Computed values

DD-RSH-CAM gives an In dopant on a Ca site in fluorite CaF<sub>2</sub> a distance from the In atom to its nearest neighbour, F (charge +1) of 2.19 Å, a displacement of the In atom from the lattice site (charge +1) of 0.00 Å, a distance from the In atom to its nearest neighbour, F (charge -1) of 2.63 Å, a displacement of the In atom from the lattice site (charge -1) of 0.00 Å, a distance from the In atom to its nearest neighbour, F (charge -3) of 2.56 Å and a displacement of the In atom from the lattice site (charge -3) of 0.62 Å.